First-principles data

| crystal | space group | case | functional | remark | defect formation enthalpy with the Fermi energy at midgap [eV] | favored charge state for the Fermi level at the gap center [e] |
|---|---|---|---|---|---|---|
| ordered Ga0.5Al0.5Sb | P-4m2, no. 115 | P_Sb defect, ordered alloy, chemical potentials referenced to the elemental phases | rev-vdW-DF2 with HSE06 band edges | not checked against measurements | -0.57 | 0.00 |